Computed values

formula; symmetry; functional; calculated smallest direct band-gap energy Eg,dir [eV]
AmO6PtSr2; P21/c; HSE06 hybrid DFT; 2.04